Relaxed structures from a DFT study of the gas-phase abstraction Cu(P(CH3)3)Cp + OH → Cu(P(CH2)(CH3)2)Cp + H2O

They can include metastable forms and fragments. Learned potentials proposed many of the starting structures.

The reactants' complex (8 C, 1 Cu, 15 H, 1 O and 1 P atoms, doublet), relaxed in ωB97X-D3(BJ):
26
pbc="F F F"
Cu -0.78 -0.434 0.455
C 2.266 1.022 -0.766
H 2.727 1.508 -1.64
H 2.834 0.115 -0.515
H 2.315 1.706 0.095
P 0.53 0.578 -1.083
C 0.579 -0.429 -2.588
H 1.047 0.11 -3.427
H 1.136 -1.357 -2.392
H -0.462 -0.69 -2.827
C -0.252 2.123 -1.615
H -0.237 2.847 -0.788
H -1.299 1.881 -1.849
H 0.251 2.556 -2.493
C -0.528 -2.193 1.898
H -0.51 -3.226 1.55
C -1.691 -1.448 2.255
H -2.716 -1.822 2.243
C -1.284 -0.144 2.674
H -1.943 0.652 3.019
C 0.118 -0.068 2.529
H 0.743 0.797 2.753
C 0.587 -1.338 2.044
H 1.627 -1.597 1.843
O -2.124 -0.379 -0.861
H -2.934 -0.768 -0.515
